{"formula": "AgCa2O3", "sg": "Aem2", "xc": "HSE06", "calculated band gap [eV]": 1.01}
{"formula": "CaSb2Te4", "sg": "R-3m", "xc": "strained cells' levels (r²SCAN, without spin-orbit coupling)", "electrons' deformation potential [eV]": 3.5}
{"formula": "In4PH4I5", "sg": "P-4", "xc": "r²SCAN+rVV10", "energy above competing phases [meV/atom]": 67}
{"formula": "AlCuHgS4Zn", "sg": "I-4", "case": "carriers: electrons", "xc": "a model fitted to full electron-phonon transport (PBEsol, on bands fitted to HSE06's)", "best power factor with electrons, as a mean over directions, by a model fitted to full matrix elements [μW/(cm K²)]": 4.7}